Calculated properties

Ta4CuGe [P4/mcc] by r²SCAN => mean Bader atomic volume of tantalum 16.6 Å³, mean Bader atomic volume of copper 14.3 Å³, mean Bader atomic volume of germanium 17.3 Å³
La2WN3 [Immm] by r²SCAN => lightness in the CIE L*a*b* color space 70, CIELAB a* -1, CIE b* 10, C*ab 10